First-principles data

crystal	symmetry	system	functional	remark	result
hexagonal lanthanum(III) oxide	-	complex of oxygen-site fluorine and a lanthanum vacancy defect (F_O–Vac_La), global-minimum configuration found for each charge state	r2SCAN	the supercell may bias an open shell's anisotropy; not checked against measurements	slope of the formation energy with tensile biaxial strain in the (001) plane (charge -3, Fermi level at the valence band top) -195 meV/%; slope of the formation energy with tensile strain under uniaxial stress along [100] (charge -3, Fermi level at the valence band top, minimum over orientations) -38 meV/%; slope of the formation energy with tensile strain under uniaxial stress along [100] (charge -3, Fermi level at the valence band top, maximum over orientations) -37 meV/%
monoclinic hafnium dioxide	-	hafnium-site tantalum (Ta_Hf), global-minimum configuration found for each charge state	HSE06	the supercell may bias an open shell's anisotropy; not checked against measurements	slope of the formation energy with tensile biaxial strain in the (001) plane (charge -1, Fermi level at the valence band top) -40 meV/%; slope of the formation energy with tensile strain under uniaxial stress along [100] (charge -1, Fermi level at the valence band top) -52 meV/%
monoclinic indium gallium zinc oxide	P2/m	complex of oxygen-site fluorine and an interstitial fluorine atom (F_O–Fᵢ), ordered cation distribution, stable (not metastable) configuration for each charge state	HSEsol	the supercell may bias an open shell's anisotropy; not checked against measurements	slope of the formation energy with tensile biaxial strain in the (001) plane (charge +2, Fermi level at the valence band top) -92 meV/%; slope of the formation energy with tensile strain under uniaxial stress along [100] (charge +2, Fermi level at the valence band top) -47 meV/%
beta-Si3N4	P63/m	Pt on Si's site, in its lowest form at each charge	DD-r2SCAN	the supercell may bias an open shell's anisotropy; not checked against measurements	slope of the formation energy with tensile biaxial strain in the (001) plane (charge +1, Fermi level at the valence band top) -150 meV/%; slope of the formation energy with tensile strain under uniaxial stress along [100] (charge +1, Fermi level at the valence band top, minimum over orientations) -174 meV/%; slope of the formation energy with tensile strain under uniaxial stress along [100] (charge +1, Fermi level at the valence band top, maximum over orientations) 43 meV/%
bixbyite yttrium(III) oxide	-	complex of oxygen-site nitrogen and an yttrium vacancy defect (N_O–Vac_Y), global-minimum configuration found for each charge state	DD-r2SCAN	the supercell may bias an open shell's anisotropy; not checked against measurements	slope of the formation energy with tensile biaxial strain in the (001) plane (charge 0, minimum over orientations) -93 meV/%; slope of the formation energy with tensile biaxial strain in the (001) plane (charge 0, maximum over orientations) 27 meV/%; slope of the formation energy with tensile strain under uniaxial stress along [110] (charge 0, minimum over orientations) -66 meV/%; slope of the formation energy with tensile strain under uniaxial stress along [110] (charge 0, maximum over orientations) 88 meV/%
α-quartz silicon dioxide	P3₂21	silicon-site osmium (Os_Si), global-minimum configuration found for each charge state	DD-r2SCAN	the supercell may bias an open shell's anisotropy; not checked against measurements	slope of the formation energy with tensile biaxial strain in the (001) plane (charge +1, Fermi level at the valence band top) 19 meV/%; slope of the formation energy with tensile strain under uniaxial stress along [100] (charge +1, Fermi level at the valence band top, minimum over orientations) -3 meV/%; slope of the formation energy with tensile strain under uniaxial stress along [100] (charge +1, Fermi level at the valence band top, maximum over orientations) 13 meV/%
β-gallia	C2/m	complex of oxygen-site carbon and oxygen-site carbon (C_O–C_O), global-minimum configuration found for each charge state	HSE06	the supercell may bias an open shell's anisotropy; not checked against measurements	slope of the formation energy with tensile biaxial strain in the (001) plane (charge -1, Fermi level at the valence band top) -245 meV/%; slope of the formation energy with tensile strain under uniaxial stress along [100] (charge -1, Fermi level at the valence band top) -94 meV/%
monoclinic zirconium oxide	P2₁/c	complex of oxygen-site fluorine and oxygen-site nitrogen (F_O–N_O), global-minimum configuration found for each charge state	r2SCAN	the pair may not be bound; the supercell may bias an open shell's anisotropy; not checked against measurements	slope of the formation energy with tensile biaxial strain in the (001) plane (charge +3, Fermi level at the valence band top) -13 meV/%; slope of the formation energy with tensile strain under uniaxial stress along [100] (charge +3, Fermi level at the valence band top) 39 meV/%
sapphire (aluminium oxide)	-	interstitial nickel atom (Niᵢ), global-minimum configuration found for each charge state	DD-r2SCAN	the supercell may bias an open shell's anisotropy; not checked against measurements	slope of the formation energy with tensile biaxial strain in the (001) plane (charge +1, Fermi level at the valence band top) -95 meV/%; slope of the formation energy with tensile strain under uniaxial stress along [100] (charge +1, Fermi level at the valence band top, minimum over orientations) -58 meV/%; slope of the formation energy with tensile strain under uniaxial stress along [100] (charge +1, Fermi level at the valence band top, maximum over orientations) -19 meV/%
monoclinic ordered Hf₀.₅Zr₀.₅O₂	Pc	hafnium-site chromium (Cr_Hf), alloy with ordered site occupancies, energetically preferred defect structure taken separately for each charge	DD-r2SCAN	the supercell may bias an open shell's anisotropy; not checked against measurements	slope of the formation energy with tensile biaxial strain in the (001) plane (charge -1, Fermi level at the valence band top) 35 meV/%; slope of the formation energy with tensile strain under uniaxial stress along [100] (charge -1, Fermi level at the valence band top) 15 meV/%
argutite (germanium oxide)	-	germanium-site ruthenium (Ru_Ge), global-minimum configuration found for each charge state	DD-r2SCAN	the supercell may bias an open shell's anisotropy; not checked against measurements	slope of the formation energy with tensile biaxial strain in the (001) plane (charge 0) -38 meV/%; slope of the formation energy with tensile strain under uniaxial stress along [100] (charge 0) -10 meV/%
rutile SnO2	P42/mnm	interstitial O, in its lowest form at each charge	r2SCAN	the supercell may bias an open shell's anisotropy; not checked against measurements	slope of the formation energy with tensile biaxial strain in the (001) plane (charge +1, Fermi level at the valence band top) -111 meV/%; slope of the formation energy with tensile strain under uniaxial stress along [100] (charge +1, Fermi level at the valence band top, minimum over orientations) -24 meV/%; slope of the formation energy with tensile strain under uniaxial stress along [100] (charge +1, Fermi level at the valence band top, maximum over orientations) -20 meV/%
bixbyite indium sesquioxide	Ia3̄	indium-site chromium (Cr_In), global-minimum configuration found for each charge state	HSE06	the supercell may bias an open shell's anisotropy; not checked against measurements	slope of the formation energy with tensile biaxial strain in the (001) plane (charge +2, Fermi level at the valence band top, minimum over orientations) 50 meV/%; slope of the formation energy with tensile biaxial strain in the (001) plane (charge +2, Fermi level at the valence band top, maximum over orientations) 86 meV/%; slope of the formation energy with tensile strain under uniaxial stress along [110] (charge +2, Fermi level at the valence band top, minimum over orientations) 2 meV/%; slope of the formation energy with tensile strain under uniaxial stress along [110] (charge +2, Fermi level at the valence band top, maximum over orientations) 32 meV/%
anatase TiO2	I41/amd	Co on Ti's site, in its lowest form at each charge	r2SCAN	the supercell may bias an open shell's anisotropy; not checked against measurements	slope of the formation energy with tensile biaxial strain in the (001) plane (charge -1, Fermi level at the valence band top) -50 meV/%; slope of the formation energy with tensile strain under uniaxial stress along [100] (charge -1, Fermi level at the valence band top, minimum over orientations) -36 meV/%; slope of the formation energy with tensile strain under uniaxial stress along [100] (charge -1, Fermi level at the valence band top, maximum over orientations) -4 meV/%
magnesia	-	magnesium-site cobalt (Co_Mg), global-minimum configuration found for each charge state	DD-r2SCAN	the supercell may bias an open shell's anisotropy; not checked against measurements	slope of the formation energy with tensile biaxial strain in the (001) plane (charge 0) -15 meV/%; slope of the formation energy with tensile strain under uniaxial stress along [110] (charge 0) -7 meV/%